Calculated properties

When a V_S[0] center in ZnCdHg2S4 (I-42m) (S-rich) is calculated with DFT (r2SCAN), the unrelaxed E_form is 3.05 eV and the total moment difference (final − initial) is 0.0 μ_B.
We ran DFT (r2SCAN) on a V_Pd[0] center in Pd20Te7 (R-3) (site 6c at 0 0 0.38, Pd-rich) and found that its unrelaxed E_form is 0.55 eV and its total moment difference (final − initial) is 0.0 μ_B.
We ran r2SCAN+rVV10 on a V_Bi[0] center in indium bismuthide (InBi) (P4/nmm) (Bi-rich) and found that its unrelaxed E_form is 1.31 eV.
We ran DFT (r2SCAN) on a V_O[0] center in La10Si8O3 (P6/mmm) (O-rich) and found that its unrelaxed E_form is 6.38 eV.
When a neutral Te vacancy in BiSb3Te6 (R3m) (site 3a at 0 0 0.41, Te-rich) is calculated with r2SCAN+rVV10, the unrelaxed E_form is 1.75 eV and the total moment difference (final − initial) is 0.0 μ_B.
We ran DFT (r2SCAN) on a V_In[0] center in InIrLa (P-62m) (In-rich) and found that its unrelaxed E_form is 2.27 eV and its total moment difference (final − initial) is 0.0 μ_B.
We ran DFT (r2SCAN) on a V_W[0] center in scheelite calcium tungstate (W-rich) and found that its unrelaxed E_form is 19.01 eV and its total moment difference (final − initial) is 2 μ_B.
When a V_Sb[0] center in CuAu-ordered Ga2SbAs (Sb-rich) is calculated with r2SCAN+rVV10, the unrelaxed E_form is 3.47 eV.
When a V_O[0] center in β-bismuth tantalate (site 2i at 0.49 0.11 0.18, O-rich) is calculated with DFT (r2SCAN), the unrelaxed E_form is 4.72 eV and the total moment difference (final − initial) is 0.0 μ_B.
When a neutral S vacancy in Ba2BiInS5 (Cmc21) (site 4a at 0 0.5 0.91, S-rich) is calculated with r2SCAN+rVV10, the unrelaxed E_form is 3.16 eV and the total moment difference (final − initial) is 0.0 μ_B.
We ran r2SCAN+rVV10 on a V_Te[0] center in stannite ZnCu2SiTe4 (I-42m) (Te-rich) and found that its unrelaxed E_form is 3.50 eV and its total moment difference (final − initial) is 0.0 μ_B.
When a V_Al[0] center in Al5W (P6322) (site 6g at 0.66 0 0, Al-rich) is calculated with DFT (r2SCAN), the unrelaxed E_form is 2.24 eV and the total moment difference (final − initial) is 0.0 μ_B.
We ran DFT (r2SCAN) on a v_Ta[0] center in MnVTa (Cmcm) (Ta-rich) (remark: ends as Mn on Ta's site beside a vacancy of Mn) and found that its unrelaxed E_form is 4.76 eV.
When a V_O[0] center in beta-zinc pyrophosphate (site 2c at 0 0 0.5, O-rich) is calculated with DFT (r2SCAN), the unrelaxed E_form is 5.46 eV and the total moment difference (final − initial) is 0.0 μ_B.
We ran r2SCAN+rVV10 on a V_Mo[0] center in Mo3WSe8 (P-6m2) (site 1b at 0 0 0.5, Mo-rich) and found that its unrelaxed E_form is 6.13 eV.
When a neutral Si vacancy in YTiSi (P4/nmm) (Si-rich) is calculated with DFT (r2SCAN), the unrelaxed E_form is 3.38 eV and the total moment difference (final − initial) is -0.8 μ_B.
When a V_O[0] center in Zr3Gd4O12 (P-1) (site 2i at 0.17 0.43 0.57, O-rich) is calculated with DFT (r2SCAN), the unrelaxed E_form is 6.68 eV and the total moment difference (final − initial) is 0.0 μ_B.
We ran DFT (r2SCAN) on a V_Ba[0] center in BaHfP2O8 (C2/m) (Ba-rich) and found that its unrelaxed E_form is 12.64 eV and its total moment difference (final − initial) is 2 μ_B.
We ran DFT (r2SCAN) on a V_Ti[0] center in Ti3C2N (Immm) (site 4i at 0 0 0.33, Ti-rich) and found that its unrelaxed E_form is 7.36 eV and its total moment difference (final − initial) is 0.0 μ_B.
When a v_V[0] center in scheelite-type scandium vanadate (V-rich) is calculated with DFT (r2SCAN), the unrelaxed E_form is 16.39 eV and the total moment difference (final − initial) is 1 μ_B.
When a neutral Si vacancy in C40 TaSi2 (P6222) (Si-rich) is calculated with DFT (r2SCAN), the unrelaxed E_form is 2.38 eV and the total moment difference (final − initial) is 0.0 μ_B.
We ran DFT (r2SCAN) on a V_Sr[0] center in strontium zirconate (SrZrO3) (Pnma) (Sr-rich) and found that its unrelaxed E_form is 10.78 eV and its total moment difference (final − initial) is 2 μ_B.
When a neutral Ag vacancy in Cu5Ag2 (C2/m) (Ag-rich) is calculated with DFT (r2SCAN), the unrelaxed E_form is 1.11 eV and the total moment difference (final − initial) is 0.0 μ_B.
When a V_Ba[0] center in monoclinic 6H-perovskite Ir2CaBa3O9 (site 4e at 0 -0.0 0.25, Ba-rich) is calculated with DFT (r2SCAN), the unrelaxed E_form is 7.82 eV and the total moment difference (final − initial) is 0.1 μ_B.